Simulation summary

ordered Ba0.5Sr0.5Hf0.5Zr0.5O3 (F-43m), lattice parameters set to BaSrHfTiO6 values / DFT-PBE / mean nearest-neighbour (NN) spacing 2.211 Å / average of the 6 shortest interatomic distances from the Zr site 2.042 Å
rutile tin(IV) oxide / DFT-PBEsol / mass density 6.830 g/cm^3 / mean nearest-neighbour (NN) spacing 2.067 Å / lattice parameter a 4.773 Å / length of lattice vector c 3.216 Å / average of the 6 shortest interatomic distances from the Sn site 2.071 Å; vs experimental value: density 6.95 g/cm³ (298 K), a = 4.738, c = 3.187 Å (tetragonal)
As5 In6 P1 (P3m1) / PET-OMAD-S (machine-learned potential) / polycrystalline shear modulus in the Voigt-Reuss-Hill approximation 26.35 GPa / aggregate Young's modulus Y (VRH) 68.19 GPa / elastic stiffness constant C11 96.56 GPa / elastic stiffness constant C12 37.29 GPa / elastic stiffness constant C13 31.29 GPa / elastic stiffness constant C33 103.3 GPa
In2GaAlP4 (Cm) / GFN1-xTB (tight binding) / mean atomic volume 23.8 Å3/atom
GaSe (gallium monoselenide), sheet, both in-plane lattice constants changed by +2.25% / SCAN / energy relative to the unstrained structure 11.17 meV atom⁻¹ / average in-plane stress (tensile positive) 2.048 N/m
ordered Ta0.75Nb0.25C (C2/m), +1.6% [010] uniaxial strain, lateral dimensions fixed / DFT-PBEsol / mean density of states in a window of roughly ±0.2 eV centred on EF 0.340 states/eV per atom / energy relative to the unstrained structure 4.860 meV atom⁻¹ / uniaxial stress σ (positive in tension) 9.643 GPa
C1 N2 Zr3 (Immm) / DFT-PBEsol / calculated energy gap 0.00 eV
rock-salt LiCl (Fm-3m), +1% biaxial strain in the (001) plane / DFT-HSE06 / calculated minimum direct energy gap 7.874 eV; vs experimental value: unstrained LiCl (Fm-3m): band gap 9.5 eV (approximate, exciton absorption not clearly separated, optical absorption)